First-principles data

[r2SCAN] Au2 La1 Si2 [No. 139]: bulk modulus = 117 GPa
[r2SCAN] Au2 Mn1 Sn1 [No. 123]: bulk modulus = 101 GPa